[r2SCAN] CaBe3TeO7 (P63mc): formation energy from the elements = -2.35 eV per atom
[r2SCAN] RuBi₃ (Im3̄): formation energy from the elements = 0.13 eV per atom
[HSE06] gallium(III) nitride (P4₂/mnm): calculated direct gap E_g^dir = 3.19 eV, mass per unit volume = 5.84 g/cm^3, decomposition energy (negative if stable) = 51 meV atom⁻¹ [experiment: GaN (P63mc): density = 6.1 g/cm³ (298 K); GaN (hexagonal, P63mc): band gap = 3.4 eV]
[r2SCAN] Mg2ZnO3 (Immm), (010) surface: surface energy = 1.01 J m-2